Calculated properties

formula; symmetry; case; method; remark; result
amorphous phase of Ti20Si80; -; melt-quench model; PBEsol; a learned potential made the glass; "shortest Ti–Ti distance 2.80 Å; separation of the closest Ti–Si pair 2.44 Å; shortest Si–Si distance 2.28 Å"
TiC; Fm-3m; randomly placed Ti vacancies, 12.0 per 100 lattice sites, or 24% of the Ti sites; PBEsol; "many defects may have changed form on relaxing; some light atoms bonded to each other; not fully relaxed"; "shortest Ti–Ti distance 2.71 Å; minimum interatomic distance r_min for Ti-C pairs 1.89 Å; shortest C–C distance 1.27 Å"
TiSi2; Cmcm, #63; Ti randomly substituted for Si, c = 12.1/100 per lattice site, or 18% relative to Si sites only; PBEsol; a cell changed shape, which a film might not allow; "shortest Ti–Ti distance 2.54 Å; minimum interatomic distance r_min for Ti-Si pairs 2.40 Å; shortest Si–Si distance 2.33 Å"
TiAl2; Cmmm, #65; Al randomly substituted for Ti, c = 6.2/100 per lattice site, or 19% relative to Ti sites only; PBEsol; -; "shortest Ti–Ti distance 2.92 Å; minimum interatomic distance r_min for Ti-Al pairs 2.67 Å; shortest Al–Al distance 2.67 Å"
Al3Ti; I4/mmm; randomly placed Ti vacancies, D022 structure, 6.2 per 100 lattice sites, or 25% of the Ti sites; PBEsol; -; "shortest Ti–Ti distance 3.76 Å; minimum interatomic distance r_min for Ti-Al pairs 2.68 Å; shortest Al–Al distance 2.64 Å"